Relaxed structures from a DFT study of these cases:
- a (111) superlattice of rock-salt MgO and ZnO; 2 and 2 cation planes in turn, stress-free
- wurtzite ZnO; stress-free

They can include metastable forms, forms that only their symmetry keeps from distorting, and reference structures, such as a clean host or a free molecule. Many lattices were held, and may come from another functional. Learned potentials proposed many of the starting structures, and made any amorphous part.

A crystal, started in the rock salt structure (MgZnO2), relaxed in PBEsol with the lattice free:
{"group": "R-3m", "cell": {"a": 3.0, "c": 29.315}, "sites": [["Mg", "6c", 0, 0, 0.3747], ["O", "3a", 0, 0, 0], ["O", "3b", 0, 0, 0.5], ["O", "6c", 0, 0, 0.2516], ["Zn", "6c", 0, 0, 0.1245]]}

A crystal, started in the rock salt structure (MgZnO2), relaxed in r2SCAN+rVV10 with the lattice free:
{"group": "R-3m", "cell": {"a": 2.988, "c": 29.246}, "sites": [["Mg", "6c", 0, 0, 0.3745], ["O", "3a", 0, 0, 0], ["O", "3b", 0, 0, 0.5], ["O", "6c", 0, 0, 0.2518], ["Zn", "6c", 0, 0, 0.1243]]}

A crystal, started in the rock salt structure (MgZnO2), relaxed in LDA with the lattice free:
{"group": "R-3m", "cell": {"a": 2.966, "c": 28.968}, "sites": [["Mg", "6c", 0, 0, 0.3747], ["O", "3a", 0, 0, 0], ["O", "3b", 0, 0, 0.5], ["O", "6c", 0, 0, 0.2515], ["Zn", "6c", 0, 0, 0.1244]]}
